Computed values

Formula  System  Functional  Remark  Highest filled level relative to the polar Pca21 phase's (aligned at the anions) [eV]  Lowest empty level relative to the polar Pca21 phase's (aligned at the anions) [eV]
monoclinic P21/c HfO2 co-doped with Y (12.5%) and Nb (12.5%) on the cation sublattice  fully relaxed, single Hf24Y4Nb4O64 SQS  HSE06 on r2SCAN+rVV10 geometries  not checked against measurements  0.02  -0.19
antipolar orthorhombic (Pbca) HfO2 doped with 3.12 cat.% C  fully relaxed, single Hf31CO64 SQS  HSE06 on r2SCAN+rVV10 geometries  not checked against measurements  0.02  -0.07